First-principles data

Q: What does PET-OMat-S (machine-learned potential) give for a Mg dopant on a Na site in orthorhombic NaAlI4 in Pnma, orthorhombic (1 in 4)?
A: The substitution energy is 1.94 eV.

Q: What does PET-OMat-S (machine-learned potential) give for a W dopant on a Nb site in rhombohedral TaNbCN in R3m, rhombohedral (1 in 7)?
A: The substitution energy is 1.78 eV.

Q: What does PBEsol give for Pb substituting for Ag in AgLi5AlSn in R3m (1 in 4)?
A: The substitution energy is 0.39 eV.

Task: estimate the r²SCAN result for Sn substituting for In in ScInSi2O7 in C2 (1 in 4) (remark: doubtful: it includes the strain energy of another functional's geometry).
Answer: substitution energy 2.00 eV

Q: What does PBE give for an O dopant on a N site in rhombohedral In2NAs in R3m, rhombohedral (under -2% of biaxial strain in the (0001) plane (on the ordered crystal's own axes), 1 in 7)?
A: The substitution energy is -2.37 eV.

Q: What does PBEsol give for Pb substituting for Al in AlVC2 in R3m (1 in 7) (remark: doubtful)?
A: The substitution energy is 3.12 eV.

Q: What does r²SCAN give for an Ag dopant on a Pt site (next to 4 Bi, 3 Lu and 1 Sc) in rhombohedral LuScPt2Bi2 in R3m, rhombohedral (1 in 8)?
A: The substitution energy is 2.57 eV.

Task: estimate the r²SCAN result for a P dopant on a Si site (site 5 of 6) in monoclinic MoSi3C4 in Cm, monoclinic (1 in 12).
Answer: substitution energy 1.16 eV

Q: What does PBE+D3(BJ) give for Se substituting for S (next to 3 Hf) in NbHf2S2Te4 in P3m1 (1 in 8)?
A: The substitution energy is 0.54 eV.

Task: estimate the PBE result for a Ga dopant on an Al site (site 7 of 8) in tetragonal ScHf3Al12 in P4mm, tetragonal (1 in 24).
Answer: substitution energy 0.04 eV

Q: What does PBEsol+D3(BJ) give for a Ge dopant on an In site in cubic InN (1 in 16) (remark: doubtful: it includes the strain energy of another functional's geometry)?
A: The substitution energy is -0.41 eV.

Task: estimate the PBEsol result for Mg substituting for Al in delafossite CuAlO2 in R-3m (under +0.8% of biaxial strain in the (0001) plane, 1 in 7).
Answer: substitution energy 1.75 eV

Q: What does PBE give for As at a substitutional site in a sheet of P (under +0.8% of biaxial strain in its plane, 1 in 32)?
A: The substitution energy is 0.13 eV.

Task: estimate the LDA result for an As dopant on a Si site (site 3 of 10) in rhombohedral Ge2Si5 in R3m, rhombohedral (1 in 30) (remark: doubtful: it includes the strain energy of another functional's geometry).
Answer: substitution energy 0.59 eV

Task: estimate the r2SCAN+D3(BJ) result for a Ta dopant on a Mo site (next to 6 S) in hexagonal MoSSe in P-6m2, hexagonal (1 in 8).
Answer: substitution energy -0.90 eV

Task: estimate the PET-OMat-S (machine-learned potential) result for a Si dopant on a P site (next to 3 Al and 1 In) in trigonal In2AlP2As in P3m1, trigonal (1 in 8).
Answer: substitution energy 1.58 eV

Q: What does r²SCAN give for a Ga dopant on a Pt site in orthorhombic CoPtSi2 in Pmn2_1, orthorhombic (1 in 8) (remark: doubtful: it includes the strain energy of another functional's geometry)?
A: The substitution energy is 2.83 eV.

Task: estimate the PBE result for a Cu dopant on a Zn site (site 2 of 5) in trigonal CdZn5O6 in P3m1, trigonal (1 in 15) (remark: doubtful).
Answer: substitution energy 2.58 eV

Q: What does LAK give for a Pb dopant on a Bi site in NiAs-type NiBi in P6_3/mmc, hexagonal (1 in 16) (remark: doubtful: it includes the strain energy of another functional's geometry)?
A: The substitution energy is 0.00 eV.

Task: estimate the MACE-MPA-0 (machine-learned potential) result for Zn substituting for Al (site 1 of 3) in LiCu3Al4O8 in C2 (1 in 8).
Answer: substitution energy 3.60 eV

Q: What does PBEsol give for a N dopant on an O site (2-fold site) in tetragonal BiSi2NbO8 in I-4m2, tetragonal (1 in 24)?
A: The substitution energy is 4.16 eV.

Task: estimate the LDA result for Sb substituting for Te (site 2 of 2) in Sn2SSeTe2 in P3m1 (1 in 8) (remark: doubtful: it includes the strain energy of another functional's geometry).
Answer: substitution energy 0.36 eV

Q: What does PBEsol give for Si substituting for P (site 3 of 5) in GaAl4P5 in Cm (1 in 15)?
A: The substitution energy is 2.40 eV.

Task: estimate the SCAN result for Sb substituting for Si (site 1 of 2) in TaTi3Si4 in Pmmm (1 in 16) (remark: doubtful: it includes the strain energy of another functional's geometry).
Answer: substitution energy 0.89 eV